Calculated properties

At the r2SCAN-L level, CoTeMoO6 (space group P21212) (remark: not the ground state) shows a net spin moment of 0.33 μB/atom.
According to BEEF-vdW, the (110) surface of FePdAl2 (space group P4/mmm) (8.3 Å film) has a net spin moment of 0.15 μB/atom.